DFT results

According to BEEF-vdW on rev-vdW-DF2 geometries, an ordered monolayer of the thiol C12H26S (R-SH → RS* + ½ H2, R = dodecyl) on clean Cu(110) (3.72 molecules per nm², 1 per cell) (remark: not checked against measurements; without the metal adatoms that real thiolates bind; a thicker slab binds a little more weakly) has a ΔE_rxn per molecule (vs uncoated surface + gas, negative if favourable) of -1.67 eV. At the DFT-r2SCAN level, a Ga atom (bonded to 4 O; 3.65 Å from the defect) at an O vacancy (charge 0; the missing O was bonded to 2 Ga and 2 Zn; nearest metals Zn at 1.5 Å, Ga at 1.5 Å, Zn at 2.3 Å, Ga at 2.3 Å and Ga at 3.5 Å) in amorphous indium gallium zinc oxide with an atomic ratio of In:Ga:Zn = 1:3:2 (remark: such values missed their lab check; a learned potential made the glass) shows a ⁷¹Ga quadrupolar coupling constant C_Q of -15.3 MHz and a η (EFG) of 0.86. According to r2SCAN+rVV10//rev-vdW-DF2, Si2H6 adsorbed on Si-terminated PtSi(011) (axes b < a < c) precovered with 4.4 PF3 per nm² (1.58 nm² cell) (remark: the same calculation in rev-vdW-DF2 missed its lab check on clean surfaces; the layer rearranges into a lower form than its reference; the search may have missed a lower arrangement of the layer) has an adsorption energy, with more negative values meaning stronger binding of -0.26 eV and a change in E_ads with respect to the pristine surface (positive = less strongly bound) of 0.11 eV. At the DFT-r2SCAN level, indium(III) nitride (InN) in P6_3mc, #186 (wurtzite structure, in tension along [0001], other stresses relaxed) (remark: on a coarse k-mesh that may miss the band edges) shows a bandgap at the r2SCAN peak stress of 0.00 eV.